RPBE//rev-vdW-DF2 predicts that CNH/Ti5Si3(0001) with mixed Si/Ti termination (remark: the same calculation in rev-vdW-DF2 missed its lab check; the program warned about an electronic state; an adsorbed atom has sunk below the surface) has a formation energy referenced to gas-phase CH4, NH3 and H2 of 1.19 eV. rev-vdW-DF2 predicts that Hf(CH3O)(MeCp)2 adsorbed on Si-terminated HfSi(210) (axes b < c < a) (remark: this method missed its lab check) has a formation energy w.r.t. Hf(s) + CH4(g) + H2O(g) + H2(g) of 8.61 eV. HISS predicts that a near-interface O_i at the GaN(0001)/Al2SiO5 interface (0.0 Å into the amorphous Al2SiO5 from interface 2, the N face, (000-1), of GaN against Al2SiO5, bonded to 1 Al + 3 Ga at charge +2, bonded to 1 Ga + 2 Si at charge -2, Fermi level at the VBM of GaN, against O2 molecules) (remark: one site in one model; its depth differs with its charge; not checked against measurements) has an E_form(q = +1) of -1.10 eV. HSE06+D3(BJ) predicts that an O vacancy near the interface of amorphous Al2O3 on monolayer WSe2 (1.7 Å into the amorphous Al2O3 from interface 1, at a site bonded to 3 Al, Fermi level at the VBM of monolayer WSe2, against O2 molecules) (remark: one site in one model; not checked against measurements) has an E_form(q = +1) of 5.49 eV and an E_form(q = 0) of 5.41 eV. r²SCAN predicts that Cl interstitial in 5:1:6 (In:Ga:Zn) amorphous In-Ga-Zn oxide (at a site where it rests at charge -1 as a chloride ion, with Cl bonded to Zn at 2.45 Å, Zn at 2.53 Å, In at 2.63 Å, In at 2.75 Å, Fermi level at the conduction band minimum, against ½Cl2) (remark: a learned potential made the glass; not checked against measurements; one site in one model) has an E_form, charge state -1 of -0.15 eV. HISS predicts that N on O's site near the interface of amorphous Al2O3 on amorphous InGaZnO4 (1.8 Å into the amorphous InGaZnO4 from interface 2, at a site bonded to 2 In + 2 Zn, Fermi level at the VBM of amorphous InGaZnO4, against N2 molecules and O2 molecules) (remark: one site in one model; includes a wider rearrangement of the stack; not converged with the cell's size; an unsure charge correction; not checked against measurements) has an E_form(q = +5) of -8.38 eV, an E_form(q = +4) of -6.20 eV and an E_form(q = +3) of -2.88 eV. HSE06 gives a single F-for-O substitution in an amorphous oxide with cation composition In:Ga:Zn = 1:3:6 (on O site, pre-defect bond distances 1.83 Å to Ga and 1.94/1.94/2.40 Å to Zn, EC − EF = 0, w.r.t. ½F2 and ½O2) (remark: a learned potential made the glass; not checked against measurements; one site in one model) an E_form, charge state +1 of -0.55 eV. rev-vdW-DF2 predicts that SiH2OC(CH3)(CHC(CH3)(O))(ads) on Ir(100) (remark: this method missed its lab check) has a formation energy w.r.t. CH4(g) + H2O(g) + SiH4(g) + H2(g) of 1.65 eV. optB88-vdW//rev-vdW-DF2 gives SiBrI adsorbed on Si-terminated ZrSi2(021) (c < a < b) (remark: the same calculation in rev-vdW-DF2 missed its lab check) a formation energy w.r.t. HBr(g) + SiH4(g) + HI(g) + H2(g) of -2.60 eV. HSE06 predicts that interstitial O near the interface of HfO2/SiO2 on Si0.75Ge0.25(001) strained to Si (6.6 Å into the Si0.75Ge0.25 from interface 4, the lower (001) face of Si0.75Ge0.25 against SiO2, bonded to 2 Si at charge 0, Fermi level at the VBM of Si0.75Ge0.25, against O2 molecules) (remark: one site in one model; not converged with the cell's size; not checked against measurements) has an E_form(q = 0) of -2.83 eV. RPBE//rev-vdW-DF2 predicts that OOH on CH2CHCH2/Ru(0001) at a precoverage of 2.9 CH2CHCH2/nm² (lateral cell area: 1.02 nm²) (remark: the same calculation in rev-vdW-DF2 missed its lab check on clean surfaces; an adsorbed state may be short-lived) has a reaction energy of formation from gaseous H2O and gaseous H2 of 3.78 eV. r²SCAN+rVV10//rev-vdW-DF2 gives CH2OH adsorbed on Mo(321) already carrying 6.3 Br adatoms per square nanometre (lateral cell area: 1.11 nm²) (remark: the same calculation in rev-vdW-DF2 missed its lab check on clean surfaces; the layer rearranges into a higher form than its reference, and a lower one may exist) a formation energy referenced to gas-phase CH4, H2O and H2 of 1.11 eV and a change in adsorption energy relative to the clean surface (positive = weaker binding) of 0.87 eV. optB88-vdW//rev-vdW-DF2 predicts that SiH2Cl coadsorbed with a pre-existing CH3CH(CH3)O adlayer (4.4 per nm²) on Si-terminated C54-TiSi2(111) (lateral cell area: 1.36 nm²) (remark: the same calculation in rev-vdW-DF2 missed its lab check on clean surfaces; the surface itself rearranges; the layer rearranges into a higher form than its reference, and a lower one may exist; the layer has a lower arrangement that the search missed; the search may have missed a lower arrangement of the layer) has a formation energy referenced to gas-phase SiH4, HCl and H2 of -0.27 eV and a change in adsorption energy relative to the clean surface (positive = weaker binding) of 1.07 eV. RPBE//rev-vdW-DF2 predicts that CH2C(O)O adsorbed on the Rh (100) facet (remark: the same calculation in rev-vdW-DF2 missed its lab check) has a formation energy referenced to gas-phase CH4, H2O and H2 of 3.25 eV. r²SCAN predicts that oxygen vacancy in amorphous In–Sn–Zn–O (In:Sn:Zn = 3:1:2) (site-averaged, Fermi level at the conduction band minimum (n-type limit), ½O2 reference) (remark: a learned potential made the glass; not checked against measurements; some of its traps are shallow in r2SCAN, and may ionise in a larger cell; at some sites another trap is over 1 eV lower) has an E_form, charge state 0 of 3.36 eV. r²SCAN+rVV10//rev-vdW-DF2 gives SiHI2 adsorbed on Co/Si-terminated CoSi(100) precovered with 1.9 (EtCp) per nm² (1.56 nm² cell) (remark: the same calculation in rev-vdW-DF2 missed its lab check on clean surfaces; the slab's lower magnetic state isn't used) a formation energy referenced to gas-phase HI, SiH4 and H2 of -3.59 eV.